HgTe in P6₃/mmc, hexagonal by r2SCAN (remark: doubtful: it relaxed to a cell whose proportions differ from the given one's by over 8%) → enthalpy of formation -0.05 eV per atom; vs experimental value: HgTe (F-43m): formation enthalpy -33.9 kJ/mol (298 K)
NiOBr in Pmmn, orthorhombic by rVV10 → average volume per atom 16.4 Å³/atom
MgNi2Ga in P42/mmc by r²SCAN+rVV10 → enthalpy of formation -0.28 eV per atom
Sr₂Rh₂Pt in Immm, orthorhombic, on the lattice of Sr2Rh2Ni by r2SCAN → mean NN distance 2.768 Å, average Pt-site bond length (4 nearest neighbors) 2.577 Å
BiMoN₃ in Ama2, orthorhombic by r2SCAN → effective mass of electrons 0.42 m0
Ca4O2TeSe in Amm2 by MACE-MPA-0 (machine-learned potential) → minimum optical phonon frequency ω_min at the Γ point (imaginary modes negative) 27.01 cm-1
C₆H₅BrN₂ in P1̄, triclinic by DD-RSH-CAM → calculated E_g^dir 4.664 eV
Ga5Bi2AsSb2 in I-4m2 by r2SCAN → average volume per atom 28.8 Å³/atom
WAu3 in Pmmn by BLYP → density of states within about 0.2 eV of the Fermi energy 1.244 states/eV per atom
CaOsCoC₂ in I4̄m2, tetragonal by r2SCAN → enthalpy of formation 0.06 eV per atom
Hg₂ZnSeTe₂ in P3m1, trigonal by HSE06 (remark: doubtful: it includes the strain energy of another functional's geometry) → enthalpy of formation -0.38 eV per atom
C₂Br₄ in P2₁/c, monoclinic, at 2 GPa by r²SCAN+D3(BJ) (remark: doubtful) → hole conductivity effective mass (directional harmonic mean) 1.813 m0